DFT results

When 1T-HfS2 (P-3m1) (+3.38% shear strain between [1-100] and [0001]) is calculated with PBE0, the calculated direct band gap is 3.489 eV.
When Sr3Si2P4 (C2/c) (on the lattice of Sr3Si2As4) is calculated with PBE0@PBE, the calculated direct band gap is 2.698 eV.
When MgTiO3 (P4mm) (at 10 GPa) is calculated with hybrid DFT (HSE06), the calculated direct band gap is 4.924 eV. Experimentally, MgTiO3 (R-3) at ambient pressure has a band gap of 3.7 eV (298 K).
When In2GaAs3 (I-4m2) (+1.2% biaxial strain in the (001) plane) is calculated with HSEsol, the calculated direct band gap is 0.402 eV.